DFT results

AlGaP2 (R3m), +1.5% biaxial strain in (0001), no Poisson relaxation | GFN1-xTB (tight binding) (remark: without LO-TO splitting) | highest-frequency Γ mode without LO–TO splitting 352 cm^-1
RuRh2Ta (P4/mmm) | optB88-vdW | formation energy from the elements -0.5 eV per atom
AlGa4P3As2 (R3m) | GGA-PBEsol | lowest ω_opt(Γ) (< 0 if imaginary) 46.22 cm^-1
AlCo2Si3 (Pn-3m) | r²SCAN | ρ 4.882 g/cm^3 | average nearest-neighbor distance ⟨dNN⟩ 2.330 Å | lattice constant a 5.382 Å | average nearest-neighbor distance around Si (CN = 4) 2.330 Å | average nearest-neighbor distance around Al (CN = 4) 2.330 Å